Calculated properties

MoScB4 (Immm); isotropic Eliashberg theory in r2SCAN; superconducting transition temperature from isotropic Eliashberg theory: 1.5 K
SnRuScLi (F-43m); isotropic Eliashberg theory in PBEsol; superconducting transition temperature from isotropic Eliashberg theory: 1.2 K
Zr4RhAs (I422); isotropic Eliashberg theory in PBEsol; superconducting transition temperature from isotropic Eliashberg theory: 1.4 K
CuPd2Mg (I4/mmm); isotropic Eliashberg theory in PBEsol; superconducting transition temperature from isotropic Eliashberg theory: 0.0 K
GaIrScLi (F-43m); isotropic Eliashberg theory in PBEsol; superconducting transition temperature from isotropic Eliashberg theory: 1.7 K
Zn5Y (P6/mmm); isotropic Eliashberg theory in PBEsol; superconducting transition temperature from isotropic Eliashberg theory: 0.3 K
Y2PtZn (Fm-3m); isotropic Eliashberg theory in PBEsol; superconducting transition temperature from isotropic Eliashberg theory: 0.1 K
BeZrB (P63/mmc); isotropic Eliashberg theory in PBEsol; superconducting transition temperature from isotropic Eliashberg theory: 0.8 K